alpha-quartz silica, N interstitial defect (N_i), spin state with total moment 0 μB for defect charge -1 and 1 μB for defect charge -2, metastable form of the defect at charge -1 / HISS (remark: a lower electronic state was found; one charge is never the lowest (negative U); from an extrapolated curve; such values missed their lab check) / lattice relaxation energy in charge state -2, starting from the relaxed structure of charge state -1 5.96 eV
O2 interstitial in melt-quenched amorphous InGaZnO4 (quench rate: 3 K/ps), void-adjacent site where it sits as triplet O2 in charge state 0, neither O bonded to a metal, E_F at the CBM, relative to O2 gas / DD-PBE0 (remark: a learned potential made the glass; not checked against measurements, and a related check on crystals missed; without dispersion; one site in one model) / energy required to form the defect in charge state 0 1.19 eV / energy required to form the defect in charge state -1 0.40 eV / energy required to form the defect in charge state -2 -0.75 eV
pristine (111) facet of Cu, ordered monolayer of the phosphonic acid C12H27O3P (R-PO(OH)2 → RPO3H* + ½ H2, R = dodecyl), coverage 3.64 molecules nm⁻², 1 per surface cell / rev-vdW-DF2 (remark: this kind of calculation missed its lab check; such changes were mostly too negative) / overlayer-induced change in work function ΔW -0.98 eV
ring fragment cyclo[C(CH(CH3)2)CHCH2C(CH3)CHCH] adsorbed on the Ru(10-11) facet / rev-vdW-DF2 (remark: this method missed its lab check) / formation energy ΔE_f with respect to gaseous CH4 and H2 5.74 eV